First-principles data

ordered Ge1.5Si1.5N4 (space group P-6), C at the N position (next to 3 Ge), sublattice concentration 1/16 by HSE06 => calculated E_gap (HOMO-LUMO) 1.865 eV, total spin magnetic moment of the cell 1 μB, highest spin moment of any atom 0.410 μB
ordered WS1.75Se0.25 (space group P3m1), Fe at the W position (site 1 of 4), sublattice concentration 1/16 by HSEsol (remark: doubtful: the step to a band edge, which was taken from another method's bands, may not hold here) => calculated E_gap (HOMO-LUMO) 0.000 eV
PbSnTe2 (space group R-3m), Sb at the Pb position, 25% Sb doping by PBE => calculated E_gap (HOMO-LUMO) 0.000 eV
ordered CdSe0.5Te0.5 (space group R3m), neutral missing Te atom (site 2 of 2), supercell size: 32 atoms by PBE (remark: doubtful) => calculated E_gap (HOMO-LUMO) 0.293 eV